DFT results

(0001)-oriented β-Si3N4 with surface concentrations of 6.0 × 10¹⁴ NH2/cm² and 6.0 × 10¹⁴ NH/cm², Cl atom (in BCl2; bonded to B; one of 2 alike) of the adsorbed product of the step N-H* + BCl3 → N-BCl2* + HCl, 0.67 nm⁻² coverage | PBEsol ΔSCF on r²SCAN+rVV10 geometries (remark: its lab check passed, but had no case like this; the product may have lower forms) | chlorine 2p3/2 ionisation energy referred to the adsorbate-free surface's vacuum level after calibration against a single measured line 204.14 eV